Ca6La6O3(BO3)8 (space group Cm) / DFT-r2SCAN / volume: 12 Å³ per atom